Relaxed structures from a DFT study of Ir on Si's site at the 30° Shockley partial in Si (Fd-3m)

They can include metastable forms and reference structures, such as a clean host or a free molecule. Learned potentials proposed many of the starting structures, and made any amorphous part.

The defect in the dipole's cell (IrSi575, net moment 1 μB), relaxed in r2SCAN:
576
Lattice="20.5541 -18.8822 0.9265 19.5229 18.8822 -0.7957 0 0 15.3992" pbc="T T T"
Si 11.989 9.033 -0.319
Si 27.573 9.812 -0.257
Si 25.389 6.664 -0.159
Si 25.365 9.014 -0.178
Si 14.229 9.813 -0.208
Si 14.252 12.182 -0.194
Si 16.551 3.533 -0.08
Si 23.236 3.528 -0.052
Si 16.499 5.89 -0.15
Si 23.177 5.88 -0.115
Si 18.725 6.669 -0.119
Si 18.705 9.026 -0.141
Si 20.93 9.807 -0.134
Si 20.937 12.164 -0.112
Si 23.157 12.948 -0.135
Si 16.494 12.958 -0.126
Si 16.549 15.32 -0.059
Si 23.191 15.305 -0.073
Si 21.025 2.741 -0.034
Si 18.793 16.108 -0.031
Si 12.378 -0.412 0.142
Si 18.919 -0.396 0.091
Si 14.55 0.389 0.072
Si 21.127 0.387 0.078
Si 12.422 -2.78 0.266
Si 25.782 -2.73 0.273
Si 28.089 -6.652 0.408
Si 10.288 -6.038 0.435
Si 10.283 -3.729 0.435
Si 30.319 -5.824 0.509
Si 30.329 -3.431 0.455
Si 8.05 -6.736 0.556
Si 5.876 -2.775 0.666
Si 32.601 -2.712 0.747
Si 5.947 -0.394 0.841
Si 3.782 0.41 0.929
Si 32.781 -0.341 0.974
Si 39.525 -0.405 1.06
Si 37.326 0.403 1.104
Si 4.062 2.764 1.154
Si 6.33 3.531 1.238
Si 6.376 5.896 1.316
Si 33.1 3.578 1.413
Si 33.127 5.923 1.471
Si 8.625 6.65 1.518
Si 28.714 6.69 1.622
Si 28.695 9.033 1.637
Si 10.872 9.845 1.579
Si 9.182 -0.626 1.714
Si 30.978 2.581 1.705
Si 10.949 2.694 1.679
Si 13.135 5.881 1.681
Si 15.354 9.034 1.731
Si 13.173 3.517 1.764
Si 26.57 3.529 1.816
Si 19.844 5.881 1.815
Si 26.513 5.882 1.753
Si 15.366 6.67 1.759
Si 22.062 6.662 1.808
Si 22.038 9.016 1.788
Si 17.587 9.812 1.779
Si 24.255 9.796 1.753
Si 24.254 12.146 1.772
Si 17.602 12.173 1.801
Si 19.833 12.955 1.82
Si 17.682 2.745 1.868
Si 24.364 2.742 1.872
Si 19.9 3.526 1.878
Si 19.882 15.313 1.887
Si 22.108 16.106 1.874
Si 15.598 -0.4 2.045
Si 22.283 -0.398 1.993
Si 11.243 0.367 2.038
Si 17.804 0.392 2.011
Si 24.493 0.389 1.967
Si 17.962 -16.11 2.081
Si 20.189 -15.315 2.066
Si 20.242 -12.956 2.145
Si 20.182 -3.533 2.118
Si 15.726 -2.754 2.131
Si 22.401 -2.751 2.128
Si 29.075 -0.212 2.096
Si 15.816 -12.168 2.196
Si 22.473 -12.17 2.163
Si 15.82 -9.816 2.226
Si 22.494 -9.808 2.196
Si 18.036 -9.027 2.19
Si 24.729 -9.023 2.245
Si 18.016 -6.673 2.18
Si 24.727 -6.655 2.228
Si 13.57 -5.909 2.242
Si 20.234 -5.888 2.172
Si 13.528 -3.555 2.193
Si 26.949 -3.472 2.234
Si 11.388 -9.072 2.348
Si 26.964 -5.851 2.307
Si 9.168 -2.886 2.325
Si 29.193 -2.615 2.329
Si 29.199 -9.849 2.403
Si 11.376 -6.733 2.37
Si 31.44 -6.654 2.465
Si 6.944 -5.962 2.498
Si 6.96 -3.622 2.541
Ir 31.248 0.433 2.508
Si 33.684 -5.888 2.639
Si 33.72 -3.516 2.695
Si 7.251 0.365 2.69
Si 35.98 -2.759 2.787
Si 2.71 -0.407 2.846
Si 0.518 0.402 2.892
Si 36.136 -0.392 2.976
Si 33.94 0.479 3.042
Si 7.476 2.706 3.146
Si 34.2 2.81 3.308
Si 32.024 6.699 3.416
Si 9.747 3.433 3.535
Si 29.829 3.618 3.525
Si 9.752 5.826 3.476
Si 29.803 5.95 3.538
Si 11.989 9.033 3.531
Si 11.987 6.651 3.578
Si 14.226 9.823 3.64
Si 27.586 9.799 3.586
Si 14.318 2.736 3.73
Si 16.494 5.885 3.7
Si 23.186 5.88 3.731
Si 18.721 6.666 3.73
Si 25.398 6.668 3.682
Si 18.705 9.025 3.707
Si 25.371 9.018 3.667
Si 20.93 9.807 3.714
Si 14.242 12.197 3.654
Si 20.943 12.165 3.734
Si 23.167 12.949 3.711
Si 16.485 12.966 3.722
Si 21.031 2.742 3.812
Si 27.661 2.753 3.757
Si 16.545 3.526 3.771
Si 23.241 3.526 3.791
Si 16.532 15.33 3.789
Si 23.213 15.307 3.77
Si 18.774 16.112 3.819
Si 18.959 -0.395 3.927
Si 25.524 -0.399 3.945
Si 21.164 0.389 3.913
Si 27.699 0.39 3.9
Si 21.273 -16.113 3.984
Si 16.886 -15.299 4.03
Si 23.515 -15.319 4.012
Si 19.059 -2.749 4.033
Si 12.226 -0.43 4.047
Si 14.439 0.386 3.952
Si 23.575 -12.96 4.09
Si 16.92 -12.947 4.106
Si 19.138 -12.164 4.078
Si 19.148 -9.809 4.111
Si 21.371 -9.028 4.117
Si 21.353 -6.672 4.105
Si 16.902 -5.893 4.106
Si 23.579 -5.894 4.136
Si 16.85 -3.54 4.055
Si 23.531 -3.539 4.074
Si 12.415 -2.776 4.123
Si 25.752 -2.742 4.118
Si 25.817 -12.185 4.158
Si 12.507 -9.848 4.242
Si 25.844 -9.817 4.183
Si 14.711 -9.036 4.161
Si 14.692 -6.685 4.155
Si 28.083 -9.035 4.3
Si 28.091 -6.654 4.258
Si 10.245 -5.919 4.29
Si 10.225 -3.558 4.296
Si 30.336 -3.449 4.3
Si 8.048 -6.735 4.405
Si 30.327 -5.836 4.358
Si 5.917 -2.796 4.507
Si 32.611 -2.725 4.627
Si 6.128 -0.432 4.628
Si 3.92 0.392 4.73
Si 39.444 -0.399 4.912
Si 30.79 0.614 4.893
Si 32.882 -0.383 4.97
Si 37.23 0.406 4.955
Si 4.082 2.756 4.992
Si 6.345 3.521 5.071
Si 6.384 5.889 5.157
Si 33.11 3.615 5.256
Si 33.129 5.95 5.327
Si 30.906 2.864 5.447
Si 8.63 6.648 5.362
Si 10.873 9.844 5.43
Si 10.923 2.68 5.544
Si 13.126 5.87 5.533
Si 28.709 6.691 5.499
Si 28.694 9.033 5.5
Si 13.159 3.502 5.618
Si 26.502 5.896 5.609
Si 15.36 6.664 5.607
Si 15.353 9.029 5.575
Si 22.039 9.015 5.635
Si 17.587 9.809 5.625
Si 24.255 9.793 5.601
Si 24.25 12.142 5.625
Si 17.605 12.171 5.642
Si 17.687 2.745 5.714
Si 24.348 2.745 5.73
Si 19.903 3.527 5.724
Si 26.545 3.548 5.665
Si 19.847 5.882 5.661
Si 22.065 6.662 5.653
Si 19.836 12.955 5.663
Si 19.888 15.314 5.724
Si 22.117 16.108 5.71
Si 28.896 -0.376 5.821
Si 17.83 0.392 5.832
Si 17.943 -16.115 5.941
Si 20.174 -15.319 5.922
Si 15.633 -0.4 5.851
Si 22.245 -0.4 5.873
Si 24.439 0.392 5.861
Si 20.231 -12.961 5.996
Si 15.819 -12.156 6.045
Si 22.462 -12.175 6.015
Si 22.484 -9.815 6.046
Si 18.037 -9.024 6.042
Si 18.014 -6.672 6.034
Si 20.232 -5.889 6.024
Si 13.534 -3.558 6.041
Si 20.178 -3.535 5.971
Si 15.731 -2.755 5.972
Si 22.395 -2.753 5.98
Si 11.092 0.348 5.988
Si 15.821 -9.807 6.078
Si 24.717 -9.036 6.096
Si 24.709 -6.675 6.077
Si 13.575 -5.912 6.084
Si 26.908 -3.523 6.078
Si 11.388 -9.076 6.171
Si 11.379 -6.738 6.17
Si 26.941 -5.886 6.155
Si 29.137 -2.706 6.158
Si 29.2 -9.85 6.251
Si 31.441 -6.656 6.319
Si 9.144 -2.877 6.302
Si 6.938 -5.966 6.351
Si 6.944 -3.628 6.418
Si 33.684 -5.889 6.502
Si 33.724 -3.516 6.575
Si 2.758 -0.403 6.631
Si 7.093 0.393 6.64
Si 35.985 -2.758 6.654
Si 0.557 0.402 6.684
Si 36.123 -0.392 6.886
Si 9.142 -0.624 6.955
Si 33.909 0.438 6.997
Si 7.448 2.723 7.014
Si 34.149 2.79 7.164
Si 9.745 5.831 7.33
Si 32.023 6.72 7.275
Si 9.732 3.442 7.39
Si 29.834 3.57 7.425
Si 29.82 5.92 7.411
Si 11.984 6.65 7.429
Si 11.991 9.03 7.38
Si 27.573 9.81 7.433
Si 16.501 5.889 7.547
Si 25.386 6.67 7.537
Si 25.364 9.018 7.52
Si 14.231 9.813 7.488
Si 14.255 12.182 7.5
Si 14.332 2.737 7.577
Si 27.65 2.769 7.593
Si 16.553 3.532 7.619
Si 23.23 3.53 7.646
Si 23.176 5.882 7.584
Si 18.727 6.668 7.578
Si 18.706 9.026 7.555
Si 20.931 9.806 7.563
Si 20.938 12.163 7.583
Si 23.159 12.947 7.561
Si 16.498 12.956 7.568
Si 16.557 15.316 7.634
Si 23.192 15.304 7.621
Si 27.791 0.421 7.723
Si 21.021 2.742 7.666
Si 18.799 16.108 7.664
Si 21.284 -16.116 7.825
Si 12.38 -0.412 7.842
Si 18.916 -0.396 7.792
Si 25.597 -0.396 7.78
Si 14.553 0.389 7.773
Si 21.12 0.388 7.78
Si 16.854 -15.314 7.884
Si 23.526 -15.324 7.85
Si 23.579 -12.964 7.933
Si 19.129 -12.172 7.93
Si 16.842 -3.536 7.908
Si 23.529 -3.537 7.925
Si 19.051 -2.75 7.885
Si 16.906 -12.957 7.957
Si 25.822 -12.194 8.002
Si 19.144 -9.815 7.962
Si 25.843 -9.824 8.03
Si 14.706 -9.032 8.014
Si 21.368 -9.032 7.968
Si 14.683 -6.682 8.008
Si 21.353 -6.674 7.956
Si 16.894 -5.89 7.958
Si 23.579 -5.894 7.986
Si 12.423 -2.781 7.966
Si 25.753 -2.747 7.968
Si 12.492 -9.818 8.096
Si 28.084 -6.662 8.108
Si 10.289 -6.039 8.133
Si 10.284 -3.73 8.133
Si 28.082 -9.042 8.15
Si 30.32 -5.839 8.209
Si 30.319 -3.449 8.154
Si 8.051 -6.738 8.251
Si 5.878 -2.779 8.363
Si 32.591 -2.714 8.503
Si 5.949 -0.396 8.531
Si 3.784 0.41 8.614
Si 39.542 -0.406 8.734
Si 37.349 0.404 8.776
Si 32.797 -0.369 8.935
Si 4.064 2.763 8.85
Si 6.332 3.53 8.935
Si 6.376 5.895 9.015
Si 33.11 3.613 9.133
Si 33.131 5.951 9.179
Si 8.625 6.648 9.217
Si 28.697 6.724 9.332
Si 28.687 9.058 9.343
Si 10.874 9.84 9.278
Si 9.181 -0.626 9.412
Si 10.949 2.693 9.379
Si 30.904 2.877 9.376
Si 13.135 5.88 9.38
Si 15.357 9.03 9.426
Si 13.174 3.516 9.463
Si 26.546 3.546 9.521
Si 19.845 5.883 9.516
Si 26.503 5.898 9.457
Si 15.367 6.668 9.456
Si 22.064 6.663 9.51
Si 22.039 9.017 9.488
Si 17.589 9.809 9.476
Si 24.256 9.799 9.454
Si 24.253 12.147 9.471
Si 17.607 12.169 9.496
Si 19.837 12.952 9.517
Si 17.683 2.746 9.569
Si 24.348 2.746 9.576
Si 19.901 3.527 9.58
Si 19.89 15.31 9.582
Si 22.115 16.105 9.57
Si 15.601 -0.398 9.748
Si 22.264 -0.399 9.705
Si 28.819 -0.377 9.698
Si 11.242 0.366 9.737
Si 17.808 0.393 9.716
Si 24.463 0.392 9.685
Si 17.961 -16.114 9.78
Si 20.187 -15.317 9.762
Si 20.239 -12.96 9.843
Si 20.179 -3.534 9.82
Si 15.728 -2.753 9.832
Si 22.396 -2.752 9.831
Si 15.82 -12.155 9.899
Si 22.469 -12.177 9.862
Si 15.822 -9.807 9.927
Si 22.486 -9.817 9.895
Si 18.038 -9.024 9.89
Si 24.719 -9.039 9.944
Si 18.016 -6.671 9.88
Si 24.708 -6.677 9.927
Si 13.571 -5.905 9.943
Si 20.233 -5.889 9.873
Si 13.529 -3.552 9.893
Si 26.9 -3.526 9.932
Si 26.939 -5.889 10.007
Si 9.168 -2.887 10.024
Si 29.124 -2.705 10.015
Si 30.887 0.613 9.968
Si 29.199 -9.852 10.103
Si 11.387 -9.065 10.051
Si 11.376 -6.727 10.071
Si 31.448 -6.66 10.164
Si 6.946 -5.967 10.198
Si 6.961 -3.626 10.24
Si 33.698 -5.906 10.342
Si 33.745 -3.542 10.404
Si 7.246 0.364 10.388
Si 36.013 -2.774 10.49
Si 2.724 -0.407 10.533
Si 0.538 0.403 10.574
Si 36.293 -0.418 10.693
Si 34.131 0.39 10.761
Si 7.474 2.705 10.845
Si 34.203 2.765 10.998
Si 32.029 6.716 11.127
Si 9.746 3.432 11.235
Si 9.751 5.825 11.177
Si 11.99 9.031 11.232
Si 29.801 3.71 11.276
Si 29.791 6.018 11.261
Si 11.986 6.65 11.278
Si 14.231 9.81 11.339
Si 27.586 9.801 11.301
Si 14.318 2.737 11.431
Si 27.659 2.77 11.444
Si 16.495 5.886 11.4
Si 23.186 5.882 11.436
Si 18.722 6.667 11.431
Si 25.396 6.675 11.39
Si 18.705 9.026 11.407
Si 25.369 9.024 11.371
Si 20.931 9.808 11.414
Si 14.254 12.177 11.352
Si 20.943 12.166 11.435
Si 23.167 12.95 11.412
Si 16.496 12.951 11.422
Si 21.032 2.743 11.517
Si 16.545 3.527 11.472
Si 23.241 3.528 11.5
Si 16.554 15.31 11.488
Si 23.213 15.308 11.471
Si 18.793 16.106 11.517
Si 18.962 -0.393 11.637
Si 21.168 0.391 11.63
Si 27.712 0.404 11.605
Si 21.279 -16.113 11.679
Si 16.885 -15.311 11.729
Si 23.52 -15.319 11.708
Si 19.06 -2.747 11.736
Si 12.225 -0.429 11.747
Si 25.537 -0.394 11.65
Si 14.438 0.386 11.653
Si 16.919 -12.955 11.804
Si 23.577 -12.96 11.789
Si 19.138 -12.169 11.778
Si 19.147 -9.812 11.811
Si 21.371 -9.03 11.817
Si 21.352 -6.673 11.806
Si 16.905 -5.89 11.807
Si 23.578 -5.894 11.837
Si 16.852 -3.537 11.757
Si 23.529 -3.538 11.777
Si 12.415 -2.775 11.823
Si 25.749 -2.743 11.823
Si 25.819 -12.185 11.857
Si 12.51 -9.835 11.946
Si 25.844 -9.817 11.883
Si 14.714 -9.028 11.863
Si 14.694 -6.679 11.856
Si 28.084 -9.037 12
Si 28.093 -6.657 11.956
Si 10.244 -5.917 11.993
Si 10.224 -3.555 11.997
Si 30.345 -3.448 11.995
Si 8.047 -6.733 12.112
Si 30.331 -5.837 12.051
Si 5.918 -2.796 12.207
Si 32.637 -2.739 12.323
Si 6.124 -0.433 12.329
Si 3.914 0.392 12.434
Si 30.955 0.604 12.428
Si 39.52 -0.409 12.615
Si 33.02 -0.409 12.655
Si 37.342 0.401 12.658
Si 4.081 2.756 12.693
Si 6.344 3.52 12.77
Si 33.14 3.606 12.95
Si 6.384 5.89 12.857
Si 33.145 5.944 13.024
Si 30.944 2.849 13.103
Si 8.63 6.649 13.063
Si 10.873 9.848 13.13
Si 10.921 2.68 13.244
Si 13.126 5.87 13.234
Si 28.716 6.688 13.242
Si 28.696 9.033 13.221
Si 13.158 3.502 13.318
Si 26.508 5.896 13.312
Si 15.36 6.662 13.309
Si 15.353 9.027 13.279
Si 22.037 9.016 13.337
Si 17.587 9.808 13.328
Si 24.254 9.795 13.306
Si 24.249 12.144 13.327
Si 17.607 12.168 13.349
Si 17.686 2.747 13.416
Si 24.361 2.744 13.435
Si 19.903 3.528 13.427
Si 26.558 3.547 13.372
Si 19.846 5.883 13.363
Si 22.063 6.663 13.357
Si 19.838 12.953 13.367
Si 19.89 15.311 13.43
Si 22.119 16.108 13.414
Si 29.019 -0.342 13.458
Si 17.827 0.394 13.536
Si 17.967 -16.113 13.633
Si 20.19 -15.313 13.619
Si 15.631 -0.4 13.552
Si 22.277 -0.396 13.585
Si 24.485 0.393 13.586
Si 20.24 -12.956 13.695
Si 15.828 -12.153 13.744
Si 22.469 -12.169 13.715
Si 22.49 -9.809 13.746
Si 18.041 -9.022 13.742
Si 18.018 -6.669 13.735
Si 20.236 -5.886 13.726
Si 13.533 -3.557 13.741
Si 20.183 -3.531 13.674
Si 15.731 -2.754 13.673
Si 22.402 -2.749 13.686
Si 11.088 0.348 13.687
Si 15.826 -9.805 13.777
Si 24.723 -9.028 13.796
Si 24.719 -6.665 13.776
Si 13.575 -5.91 13.785
Si 26.927 -3.504 13.778
Si 29.163 -2.682 13.849
Si 11.388 -9.072 13.876
Si 11.378 -6.735 13.872
Si 26.953 -5.872 13.853
Si 29.201 -9.849 13.952
Si 31.442 -6.65 14.019
Si 9.143 -2.876 14.003
Si 6.936 -5.963 14.056
Si 6.942 -3.625 14.122
Si 33.695 -5.909 14.195
Si 33.744 -3.546 14.255
Si 36.004 -2.77 14.342
Si 2.764 -0.404 14.348
Si 7.088 0.393 14.343
Si 0.567 0.4 14.409
Si 36.234 -0.412 14.559
Si 34.061 0.424 14.61
Si 9.139 -0.622 14.657
Si 7.446 2.723 14.715
Si 34.187 2.783 14.853
Si 9.744 5.831 15.03
Si 32.032 6.708 14.971
Si 9.73 3.442 15.091
Si 29.857 5.842 15.123
Si 11.982 6.652 15.129
Si 29.918 3.457 15.164
Si 14.331 2.737 15.277
Si 27.692 2.762 15.283
Si 21.288 -16.114 15.527
Si 25.711 -0.379 15.489
Si 27.952 0.433 15.452
Si 16.877 -15.309 15.576
Si 23.528 -15.322 15.552
Si 23.582 -12.961 15.634
Si 19.137 -12.166 15.629
Si 16.842 -3.536 15.607
Si 23.551 -3.524 15.626
Si 19.051 -2.75 15.585
Si 16.917 -12.954 15.655
Si 25.824 -12.19 15.703
Si 19.151 -9.81 15.662
Si 25.846 -9.819 15.73
Si 14.707 -9.036 15.713
Si 21.375 -9.024 15.668
Si 14.683 -6.685 15.708
Si 21.364 -6.666 15.656
Si 16.894 -5.891 15.658
Si 23.592 -5.882 15.687
Si 12.495 -9.827 15.794
Si 28.083 -9.035 15.85
